First-principles data

Formula & Space group & Method & Maximum atomic magnetic moment μ_max [μ_B] & μ_0M_s [T] & Modulus of the electron spin polarization P(E_F) [%] & Energy by which FM order is favored over the best competing order [meV per magnetic atom] \\
\hline
CuNiCoSnS4 & Cm, monoclinic & r2SCAN+rVV10 & 0.76 & 0.00 & 0.00 & -17 \\